With HSE06 hybrid DFT, we obtain for Cr at the Ta position (Cr_Ta) in L12 TaRh3 (substituted fraction x = 1/8) (remark: doubtful) a net μ_spin per cell of 2.82 Bohr magnetons and a largest local spin magnetic moment μ_spin of 3.291 Bohr magnetons.
With BLYP, we obtain for Mg3Au (P6_3cm) (remark: doubtful: it includes the strain energy of another functional's geometry) a formation energy from the elements of -0.50 eV/atom.
Calculations on TiTaIn2(110) (P4/mmm) (6.2 Å slab) with SevenNet-0 (machine-learned potential) yield an E_surf of 1.23 J/m2.
Calculations on MgRuNiGa(110) (F-43m) (6.3 Å slab) with HSE06 hybrid DFT yield a calculated electronic band gap of 0.00 eV.
Calculations on In2Al2PSb3(010) (Cm) (4.4 Å slab) with DFT-LDA yield an ionization energy of 5.33 eV.
Calculations on Ag3Cu2Al3 (P3m1) with DFT-LDA yield an electronic density of states near the Fermi level (within about 0.2 eV) of 0.317 states/eV per atom.
Calculations on LaTiMnB2 (F222) with GGA-PBEsol yield a total magnetic moment per atom of 0.26 μB/atom.
Calculations on CoMg8 (P-62m) with r2SCAN meta-GGA yield a calculated electronic band gap of 0.00 eV.
Calculations on an atomically thin sheet of YZnPS with HSE06 hybrid DFT yield a calculated largest energy gap near the Fermi level of 1.901 eV and a calculated energy gap between occupied and unoccupied states of 1.901 eV.
With HSE06 hybrid DFT, we obtain for Cs2KRhCl6(110) (Fm-3m) (14.9 Å slab) an average nearest-neighbor distance ⟨dNN⟩ of 2.656 Å, a slab thickness between the outermost nuclei of 14.35 Å and a smallest interatomic separation of 2.316 Å.
With vdW-DF3-opt2, we obtain for Li8O2BrCl3 (Amm2) a calculated electronic band gap of 4.93 eV.
With r2SCAN+rVV10, we obtain for a neutral Cu interstitial (Cu_i) in BaSrTe2 (R-3m) (28 atoms per supercell) a calculated largest energy gap near the Fermi level of 1.796 eV and a calculated energy gap between occupied and unoccupied states of 0.000 eV.
Calculations on a neutral Te vacancy defect (Vac_Te) (site 4 of 4) in TaMo2Se2Te4 (P3m1) (36-site supercell, all Δμ = 0 relative to the elemental phases) with SCAN+rVV10 (remark: doubtful: it includes the strain energy of another functional's geometry) yield a ΔEf of 2.76 eV.
With TPSS, we obtain for SrRh2P2 (I4/mmm) an electronic density of states near the Fermi level (within about 0.4 eV) of 0.654 states/eV per atom.
Calculations on CaLa2Pd (Pnma) with r2SCAN meta-GGA yield an electronic density of states near the Fermi level (within about 0.4 eV) of 1.055 states/eV per atom.
Calculations on Ti3Nb3Ge4 (Amm2) with r2SCAN meta-GGA yield a formation energy from the elements of -0.65 eV/atom.